Computed values

WSi2 [I4/mmm], Cu diffusing by the vacancy mechanism, W-site substitutional–vacancy pair, vacancy also on the W site; r2SCAN (remark: this method missed its lab check; may not be converged with the cell's size; an upper bound); Ea for diffusion at constant cv: 6.75 eV
Rh(C2H4)Cl2 adsorbed on Al/Rh-terminated RhAl(110); rev-vdW-DF2 (remark: some starts fell apart, so it may be short-lived); C–C bond length in the adsorbate: 1.39 Å; length of the longest Rh-Cl bond within the adsorbed species: 2.42 Å
HfO2 (amorphous) between the (0001) faces of two ruthenium electrodes, Hf atom (bonded to 5 O at 2.09 to 2.21 Å and 1 Ru at 2.69 Å; 2.5 Å into the amorphous HfO2 from the electrode's outer plane) in a stack; r²SCAN ΔSCF (remark: atoms' shifts narrowly missed their lab check; one small model of the interface; the stack has a lower, rebuilt form; the oxide's binding energies are probably too high); Hf 4f core-level shift relative to the free HfF4 molecule (solid BE from EF, molecular BE from E_vac): -9.21 eV
a-HfF4, reaction Hf* + 4 F* + HBr(g) → Hf vacancy + HfF3Br(g) + HF(g) at a top Hf atom (originally bonded to 6 F), A = 1.39 nm² per surface cell; r²SCAN+rVV10 (remark: this method missed its lab check on which materials etch; one site of one small amorphous model); overall reaction energy, normalised to the number of atoms removed: 3.17 eV
HfZrO4 [Pc], Mg on Hf's site, polar orthorhombic phase, Hf and Zr in alternate (001) planes, charge -1, spin 1/2, about C1 symmetry, nucleus: O with 2 Zr at 2.05 to 2.14 Å and 1 Hf at 2.14 Å, 2.79 Å from the atom with the most spin; HSE06; isotropic ¹⁷O HFCC: -5.26 MHz; ¹⁷O axial hyperfine parameter b with A∥ = a + 2b: -4.04 MHz; ¹⁷O nuclear quadrupole coupling e²Qq/h: 2.23 MHz; electric field gradient asymmetry parameter: 0.73; Voronoi atomic spin population ρ: 0.021 electrons; atomic s spin population ρs (PAW sphere): 0.001 electrons
wurtzite GaN, (Va_Ga + Va_N) complex, overall spin moment 1 μB when the defect charge is -1, 0 μB when it is -2; HISS (remark: such barriers missed their lab check, and real ones can be far lower); ΔEb for electron capture, q = -1 (classical, from potential energy curves along the configuration coordinate): 0.37 eV; activation barrier for capture of an electron at charge -1, Marcus model: 0.41 eV; activation barrier for capture of a hole at charge -2, Marcus model: 0.83 eV
amorphous In-Ga mixed oxide with a molar In-to-Ga ratio of 1:2, O atom (bonded to 2 In and 2 Ga; 2.32 Å from the defect) at an O vacancy (charge 0; the missing O was bonded to 2 In and 1 Ga; nearest metals Ga at 1.6 Å, In at 1.9 Å, In at 2.4 Å, Ga at 3.0 Å and Ga at 3.4 Å); r2SCAN (remark: such values missed their lab check; a learned potential made the glass); ¹⁷O C_Q: 3.36 MHz; quadrupolar asymmetry parameter ηQ: 0.27
gaseous GeMe2Br2, name: dibromodimethylgermane; binary-encounter-Bethe (BEB) theory on Hartree-Fock orbitals with an ωB97M-V threshold (remark: not checked against measurements); Maxwellian EII rate coefficient at kT_e = 2 eV: 4.6e-16 m³/s; Maxwellian EII rate coefficient at kT_e = 3 eV: 3.9e-15 m³/s; Maxwellian EII rate coefficient at kT_e = 5 eV: 2.5e-14 m³/s; Maxwellian EII rate coefficient at kT_e = 10 eV: 1.3e-13 m³/s
gaseous RuO2(OH)2, name: dihydroxodioxoruthenium; B2GP-PLYP-D3(BJ)//ωB97X-D3(BJ) (remark: not checked against measurements; spin-contaminated); adiabatic IP: 10.80 eV
an O vacancy with added 2 H near the interface of monoclinic HfO2(001) on amorphous SiO2, 0.5 Å into the monoclinic HfO2 from interface 2; r2SCAN (remark: one site in one model; the passivant doesn't stay bonded at the defect; a nearby site is lower; a lower state of another sort isn't counted; includes a wider rearrangement of the stack; the same calculation in HSE06 missed its lab check); defect level (+4/+2) measured from the valence band edge of monoclinic HfO2: 1.41 eV
rutile GeO2 [P42/mnm], N_O defect, neutral spin-1/2 defects at 1×10²⁰ cm⁻³, direction-averaged; r²SCAN + T-matrix and Boltzmann transport (remark: this method missed its lab check; leaves out scattering by the defect's spin or reorientation); 200 K lattice thermal conductivity: 91.8 W/(m·K); 400 K lattice thermal conductivity: 36.3 W/(m·K); 600 K lattice thermal conductivity: 22.7 W/(m·K)
H_i defect in amorphous In-Ga-Zn oxide, cation ratio In:Ga:Zn = 2:1:1; HSE06 (remark: a learned potential made the glass; not checked against measurements; only 8 of 32 sites gave a value; in r2SCAN it would probably ionise first at some sites; a larger cell would probably lower r2SCAN's barrier at most sites); standard deviation over sites of the lowest single-hop barrier, charge -1, from H on metal to a hydroxyl: 0.33 eV